near-interface oxygen interstitial in a-Al₂O₃/bixbyite-In₂O₃(001), 2.7 Å into the amorphous Al2O3 from interface 2, bonded to 1 Al + 1 In + 1 O at charge +2, bonded to 2 Al + 2 In at charge -2 | TASK (remark: one site in one model; a metastable level in HSE06; includes a wider rearrangement of the stack; the defect moves or rebonds away from this site; not converged with the cell's size; its depth differs with its charge; the same calculation in HSE06 missed its lab check) | thermodynamic charge transition level ε(-1/-2) above the valence-band maximum of bixbyite In₂O₃: 2.52 eV